Calculated properties

[r²SCAN+rVV10] Hf0.5Zr0.5O2 in the tetragonal P42/nmc structure with Ca replacing 6.25% of the cations, charge-balanced by vacancies on 3.12% of the O sites, clamped to the polar phase's (001) plane at 0% biaxial strain, in its own lowest orientation, one quasi-random Hf15Zr15Ca2O62 cell (remark: not checked against measurements; the tetragonal cell is distorted, and is tetragonal only on average): one third of the trace of the optical dielectric tensor = 4.78
[r²SCAN+rVV10] ZrO2 in the polar orthorhombic Pca2_1 structure with Y replacing 12.5% and Ti replacing 6.25% of the cations, charge-balanced by vacancies on 3.12% of the O sites, stress-free, one quasi-random Zr26Y4Ti2O62 cell (remark: not checked against measurements; the polar phase is strongly distorted): one third of the trace of the optical dielectric tensor = 4.96